{"formula": "intermetallic Mg2GdLi", "sg": "I4/mmm", "case": "in the unit cell of Mg2GdAg", "xc": "DFT (PBEsol)", "mean NN distance [Å]": 3.027, "average of the 8 shortest interatomic distances from the Li site [Å]": 3.027}
{"formula": "thallium iron chloride TlFeCl6", "sg": "R-3", "case": "120° spiral magnetic order", "xc": "DFT (PBEsol)", "mean NN distance [Å]": 2.395}
{"formula": "Hg6Se4TeS", "sg": "C222", "case": "in the unit cell of Cd6Se4TeS", "xc": "r2SCAN meta-GGA", "mean NN distance [Å]": 2.625, "average of the 4 shortest interatomic distances from the Hg site [Å]": 2.672}
{"formula": "tetragonal yttrium dicarbide", "sg": "I4/mmm", "case": "+2% [110] uniaxial strain, lateral dimensions fixed", "xc": "r2SCAN meta-GGA", "mean NN distance [Å]": 1.677, "shortest Y–neighbor distance in the first coordination shell [Å]": 2.446, "largest Y–ligand distance in the first coordination shell [Å]": 2.729}
{"formula": "Sn2SeTe", "sg": "Pmn21", "case": "in the unit cell of Ge2SeTe", "xc": "r²SCAN+rVV10", "mean NN distance [Å]": 2.801, "average of the 3 shortest interatomic distances from the Sn site [Å]": 2.821}
{"formula": "YLuAl2O6", "sg": "P-3m1", "case": "+2% uniaxial strain along [1-100], other dimensions held", "xc": "r2SCAN meta-GGA", "mean NN distance [Å]": 1.934, "shortest Al–neighbor distance in the first coordination shell [Å]": 1.814, "largest Al–ligand distance in the first coordination shell [Å]": 2.013}
{"formula": "YScAu2Cd2", "sg": "P4/mmm", "case": "+3% biaxial strain in the (110) plane, other dimensions held", "xc": "r2SCAN meta-GGA", "mean NN distance [Å]": 3.028, "shortest Au–neighbor distance in the first coordination shell [Å]": 3.003, "largest Au–ligand distance in the first coordination shell [Å]": 3.739}
{"formula": "intermetallic CoFe5", "sg": "Amm2", "case": "+2.4% [100] uniaxial strain, lateral dimensions fixed", "xc": "DFT (PBEsol)", "remark": "doubtful", "mean NN distance [Å]": 2.418, "shortest Co–neighbor distance in the first coordination shell [Å]": 2.422, "largest Co–ligand distance in the first coordination shell [Å]": 2.454}
{"formula": "Sb2S7", "sg": "P-1", "case": "-3% biaxial strain parallel to (001), zero out-of-plane strain", "xc": "r²SCAN+D3(BJ)", "mean NN distance [Å]": 2.250, "shortest Sb–neighbor distance in the first coordination shell [Å]": 2.353, "largest Sb–ligand distance in the first coordination shell [Å]": 2.572}
{"formula": "nickel silver tin antimonide Ni4AgSn2Sb", "sg": "I4/mmm", "case": "in the unit cell of Ni4InSn2Sb", "xc": "r2SCAN meta-GGA", "mean NN distance [Å]": 2.588, "average of the 6 shortest interatomic distances from the Ag site [Å]": 2.625}
{"formula": "SnLu4SiS2", "sg": "I-4m2", "case": "in the unit cell of Y4SnSiS2", "xc": "DFT (PBEsol)", "mean NN distance [Å]": 2.807, "average of the 6 shortest interatomic distances from the Lu site [Å]": 2.867}
{"formula": "gallium cobalt fluoride GaCoF6", "sg": "R-3", "case": "+1.5% [0001] uniaxial strain, lateral dimensions fixed", "xc": "r2SCAN meta-GGA", "mean NN distance [Å]": 1.903, "shortest Ga–neighbor distance in the first coordination shell [Å]": 1.901, "largest Ga–ligand distance in the first coordination shell [Å]": 1.901}
{"formula": "intermetallic Ca4ZnPb2", "sg": "R-3m", "case": "in the unit cell of Ca4HgPb2", "xc": "DFT (PBEsol)", "mean NN distance [Å]": 3.250, "average of the 8 shortest interatomic distances from the Zn site [Å]": 3.261}
{"formula": "CH8N4O4Se", "sg": "P-1", "case": "in the unit cell of CH8N4O4S", "xc": "r²SCAN+D3(BJ)", "mean NN distance [Å]": 1.217, "average of the 4 shortest interatomic distances from the Se site [Å]": 1.648}
{"formula": "dysprosium copper nickel germanide DyCuNiGe2", "sg": "I-4m2", "case": "-4.5% [100] uniaxial strain, lateral dimensions fixed", "xc": "DFT (PBEsol)", "mean NN distance [Å]": 2.469, "shortest Dy–neighbor distance in the first coordination shell [Å]": 3.020, "largest Dy–ligand distance in the first coordination shell [Å]": 3.246}
{"formula": "intermetallic Rh2MnIn", "sg": "P4/mmm", "case": "120° spiral magnetic order", "xc": "DFT (PBEsol)", "mean NN distance [Å]": 2.649}
{"formula": "intermetallic WRhNi2", "sg": "P4/mmm", "case": "in the unit cell of TaRhNi2", "xc": "r2SCAN meta-GGA", "mean NN distance [Å]": 2.612, "average of the 12 shortest interatomic distances from the W site [Å]": 2.631}
{"formula": "Sn3SSe5", "sg": "Cm", "case": "in the unit cell of Pt3SSe5", "xc": "r²SCAN+rVV10", "mean NN distance [Å]": 2.603, "average of the 6 shortest interatomic distances from the Sn site [Å]": 2.626}
{"formula": "Mg6SSeTe4", "sg": "P3m1", "case": "+1.12% shear strain between [0001] and [11-20]", "xc": "HSE06 hybrid DFT", "mean NN distance [Å]": 2.655, "shortest Se–neighbor distance in the first coordination shell [Å]": 2.563, "largest Se–ligand distance in the first coordination shell [Å]": 2.643}
{"formula": "barium tungsten oxide Ba2WO5", "sg": "Pnma", "case": "shear strain of +2.25% between the [001] and [100] directions", "xc": "HSE06 hybrid DFT", "mean NN distance [Å]": 2.087, "shortest Ba–neighbor distance in the first coordination shell [Å]": 2.582, "largest Ba–ligand distance in the first coordination shell [Å]": 3.004}
{"formula": "lithium yttrium scandium sulfide Li2YScS4", "sg": "P2/m", "case": "in the unit cell of Li2YScSe4", "xc": "DFT (PBEsol)", "mean NN distance [Å]": 2.703, "average of the 6 shortest interatomic distances from the S site [Å]": 2.765}
{"formula": "cobalt copper silver antimonide Co3Cu2AgSb6", "sg": "R-3", "case": "in the unit cell of Co3AgPd2Sb6", "xc": "r2SCAN meta-GGA", "mean NN distance [Å]": 2.585, "average of the 8 shortest interatomic distances from the Cu site [Å]": 2.759}
{"formula": "lutetium tungsten oxide LuWO4", "sg": "Cmmm", "case": "in the unit cell of ScWO4", "xc": "r2SCAN meta-GGA", "mean NN distance [Å]": 1.949, "average of the 6 shortest interatomic distances from the Lu site [Å]": 2.115}
{"formula": "intermetallic Ba4Zn3Al", "sg": "Pmm2", "case": "shear strain of +0.75% between the [100] and [001] directions", "xc": "r2SCAN meta-GGA", "mean NN distance [Å]": 2.953, "shortest Zn–neighbor distance in the first coordination shell [Å]": 2.483, "largest Zn–ligand distance in the first coordination shell [Å]": 2.499}